Calculated properties

harmonic transition-state theory on r²SCAN+rVV10//rev-vdW-DF2 run on reaction Rh(acac)(CO)2* → Rh(acac)(CO)* + CO* on Rh(111) precovered with 5.1 O per nm², 1.57 nm² cell, acac: acetylacetonate (remark: the same calculation in rev-vdW-DF2 missed its lab check on clean surfaces' barriers; the slab's lower magnetic state isn't used; may be too fast, as any rise to the separated fragments isn't counted) finished: log10 of the forward rate constant in s⁻¹ at 200 °C = 7.8, log10 of the forward rate constant in s⁻¹ at 300 °C = 8.7, log10 of the forward rate constant in s⁻¹ at 400 °C = 9.4, log10 of the reactive uptake coefficient at 300 °C, excluding site blocking by the layer = 0.0
harmonic transition-state theory on RPBE//rev-vdW-DF2 run on decomposition of chemisorbed or physisorbed CH2CCHC to surface-bound CH2CCC and H on Ni/Si-terminated NiSi(111) finished: log10 of the forward rate constant in s⁻¹ at 200 °C = -2.8, log10 of the forward rate constant in s⁻¹ at 300 °C = 0.1, log10 of the forward rate constant in s⁻¹ at 400 °C = 2.1, log10 kb (s⁻¹ per site, unit coverages) at 300 °C = -1.4
harmonic transition-state theory on r²SCAN+rVV10//rev-vdW-DF2 run on the reaction Mo(N(CH3)2)2* → Mo(CH3NCH2)(N(CH3)2)* + H* on Si-terminated Mo3Si(110) (remark: the same calculation in rev-vdW-DF2 missed its lab check on barriers; the barrier may be too low, as DFT didn't follow the whole path) finished: log10 of the forward rate constant in s⁻¹ at 200 °C = 4.0, log10 of the forward rate constant in s⁻¹ at 300 °C = 5.7, log10 of the forward rate constant in s⁻¹ at 400 °C = 6.9, log10 kb (s⁻¹ per site, unit coverages) at 300 °C = 6.9
harmonic transition-state theory on r²SCAN+rVV10//rev-vdW-DF2 run on Al–F scission in adsorbed Al(CH3CH(CH2)CH3)3F yielding surface-bound Al(CH3CH(CH2)CH3)3 and F fragments on Al/Ir-terminated IrAl(110) (remark: the same calculation in rev-vdW-DF2 missed its lab check on barriers; a bond is so stretched that an adsorbate may be little more than its pieces; the barrier may be far too high, as the path may not begin at the reactant's lowest pose) finished: log10 of the forward rate constant in s⁻¹ at 200 °C = 1.4, log10 of the forward rate constant in s⁻¹ at 300 °C = 3.4, log10 of the forward rate constant in s⁻¹ at 400 °C = 4.8
harmonic transition-state theory on r²SCAN+rVV10//rev-vdW-DF2 run on SiCl2N(C(CH3)(NCH(CH3)2))(CH(CH3)2)* → iPr-amd* + SiCl2* on the Co/Si-terminated CoSi(100) surface, iPr-amd: N,N'-diisopropylacetamidinate (remark: the same calculation in rev-vdW-DF2 missed its lab check on barriers; the slab's lower magnetic state isn't used) finished: log10 of the forward rate constant in s⁻¹ at 200 °C = 10.5, log10 of the forward rate constant in s⁻¹ at 300 °C = 11.0, log10 of the forward rate constant in s⁻¹ at 400 °C = 11.3, log10 kb (s⁻¹ per site, unit coverages) at 300 °C = 7.5
harmonic transition-state theory on optB88-vdW//rev-vdW-DF2 run on the reaction Nb(CH3)3Cl* → Nb(CH3)2Cl* + CH3* on Si-terminated NbSi2(10-12) (remark: the same calculation in rev-vdW-DF2 missed its lab check on barriers; the path may rise further; the barrier may be too low, as DFT didn't follow the whole path; only an estimate, as no saddle converged) finished: log10 of the forward rate constant in s⁻¹ at 200 °C = 12.0, log10 of the forward rate constant in s⁻¹ at 300 °C = 12.1, log10 of the forward rate constant in s⁻¹ at 400 °C = 12.1
harmonic transition-state theory on r²SCAN+rVV10//rev-vdW-DF2 run on dissociation of adsorbed cyclo[C(CHCH)CHCHCHCHCH] into cyclo[C(CHCH)CCHCHCHCH]* and H* on Mo(321) (remark: the same calculation in rev-vdW-DF2 missed its lab check on barriers) finished: log10 of the forward rate constant in s⁻¹ at 200 °C = 5.6, log10 of the forward rate constant in s⁻¹ at 300 °C = 6.9, log10 of the forward rate constant in s⁻¹ at 400 °C = 7.8, log10 kb (s⁻¹ per site, unit coverages) at 300 °C = 3.7
harmonic transition-state theory on RPBE//rev-vdW-DF2 run on reaction Ir(EtCp)(chd)* → Ir(cyclo[C(CHCH3)CHCHCHCH])(chd)* + H* on Ir(211), chd: 1,3-cyclohexadiene (remark: the saddle is mainly another motion than the bond's breaking) finished: log10 of the forward rate constant in s⁻¹ at 200 °C = 8.4, log10 of the forward rate constant in s⁻¹ at 300 °C = 9.1, log10 of the forward rate constant in s⁻¹ at 400 °C = 9.5, log10 kb (s⁻¹ per site, unit coverages) at 300 °C = -1.5, common logarithm of the reaction probability per molecule striking the surface from the gas at 300 °C = 0.0
harmonic transition-state theory on optB88-vdW//rev-vdW-DF2 run on the reaction MoO(NH)(OH)* → MoO(OH)N* + H* on Mo/N-terminated β-Mo2N(001) (remark: the same calculation in rev-vdW-DF2 missed its lab check on barriers) finished: log10 of the forward rate constant in s⁻¹ at 200 °C = 4.3, log10 of the forward rate constant in s⁻¹ at 300 °C = 5.8, log10 of the forward rate constant in s⁻¹ at 400 °C = 6.9, log10 kb (s⁻¹ per site, unit coverages) at 300 °C = 2.7
harmonic transition-state theory on optB88-vdW//rev-vdW-DF2 run on *CH3CNC + *O → *CH2CNC + *OH on Ru(0001) (remark: the same calculation in rev-vdW-DF2 missed its lab check on barriers) finished: log10(kf/s⁻¹) at 200 °C, per site at unit coverages = -1.7, log10(kf/s⁻¹) at 300 °C, per site at unit coverages = 0.8, log10(kf/s⁻¹) at 400 °C, per site at unit coverages = 2.5, log10 kb (s⁻¹ per site, unit coverages) at 300 °C = 5.3
harmonic transition-state theory on optB88-vdW//rev-vdW-DF2 run on decomposition of chemisorbed or physisorbed CH3CCHC(CH2)O to surface-bound CH3CCHCCH2 and O on Al/Co-terminated CoAl(110) (remark: the same calculation in rev-vdW-DF2 missed its lab check on barriers) finished: log10 of the forward rate constant in s⁻¹ at 200 °C = 8.6, log10 of the forward rate constant in s⁻¹ at 300 °C = 9.4, log10 of the forward rate constant in s⁻¹ at 400 °C = 10.0, log10 kb (s⁻¹ per site, unit coverages) at 300 °C = 2.2
harmonic transition-state theory on optB88-vdW//rev-vdW-DF2 run on surface step TiCl4* + SiH3* → TiCl3* + SiH3Cl* on the silicon-terminated (111) face of C54 TiSi2 (remark: the same calculation in rev-vdW-DF2 missed its lab check on barriers; further bonds break past the saddle) finished: log10(kf/s⁻¹) at 200 °C, per site at unit coverages = 7.6, log10(kf/s⁻¹) at 300 °C, per site at unit coverages = 8.3, log10(kf/s⁻¹) at 400 °C, per site at unit coverages = 8.8
harmonic transition-state theory on rev-vdW-DF2 run on the reaction CH3N(C)CHCN(C)CH3* → CH3N(C)CHC* + CH3NC* on Co(0001) (remark: this method missed its lab check on barriers) finished: log10 of the forward rate constant in s⁻¹ at 200 °C = 6.6, log10 of the forward rate constant in s⁻¹ at 300 °C = 7.7, log10 of the forward rate constant in s⁻¹ at 400 °C = 8.5, log10 kb (s⁻¹ per site, unit coverages) at 300 °C = 3.7
harmonic transition-state theory on r²SCAN+rVV10//rev-vdW-DF2 run on surface reaction SiH2N(CH3)2_ads → N(CH3)2_ads + SiH2_ads on NiSi2(111), Si termination (remark: the same calculation in rev-vdW-DF2 missed its lab check on barriers) finished: log10 of the forward rate constant in s⁻¹ at 200 °C = 10.5, log10 of the forward rate constant in s⁻¹ at 300 °C = 11.0, log10 of the forward rate constant in s⁻¹ at 400 °C = 11.4, log10 kb (s⁻¹ per site, unit coverages) at 300 °C = 9.2
harmonic transition-state theory on rev-vdW-DF2 run on SiBr2I2* dissociation to SiBrI2* + Br* over the hexagonal MoSi2(10-11) surface with Si termination (remark: this method missed its lab check on barriers; the surface itself rearranges) finished: log10 of the forward rate constant in s⁻¹ at 200 °C = 8.2, log10 of the forward rate constant in s⁻¹ at 300 °C = 9.0, log10 of the forward rate constant in s⁻¹ at 400 °C = 9.6, log10 kb (s⁻¹ per site, unit coverages) at 300 °C = -2.7, common logarithm of the reaction probability per molecule striking the surface from the gas at 300 °C = -3.1
harmonic transition-state theory on rev-vdW-DF2 run on Ti(NH2)(HF)F3* → Ti(NH2)F3* + HF* on N/Ti-terminated TiN(100) (remark: this method missed its lab check on barriers; freeing the products takes more than this barrier; a reactant or product has no intact minimum) finished: log10 of the forward rate constant in s⁻¹ at 200 °C = 11.0, log10 of the forward rate constant in s⁻¹ at 300 °C = 11.3, log10 of the forward rate constant in s⁻¹ at 400 °C = 11.5